Computed values

HSE06+D3 run on LuOBr (R-3m), ultrathin sheet, layer count 1 finished: valence band maximum below the vacuum level = 8.0 eV
HSE06 run on two-layer pseudowollastonite (CaSiO3), Ba substituting for Ca (site 2 of 2), on 1 of 6 sublattice sites finished: theoretical maximum bandgap in the neighbourhood of the Fermi energy = 6.449 eV, theoretical highest occupied to lowest unoccupied eigenvalue gap = 6.449 eV
r2SCAN run on CaV2Ga4 (I4/mmm), neutral V-on-Ca antisite, 28-atom cell (remark: doubtful) finished: mean outward displacement of first-shell atoms from the defect site = -0.095 angstrom, maximum host-atom displacement Δr_max = 0.095 angstrom
HISS run on Ni4Co (I4/m), (110) slab, thickness t = 7.8 Å (remark: doubtful: it includes the strain energy of another functional's geometry) finished: surface energy = 1.3 J/m^2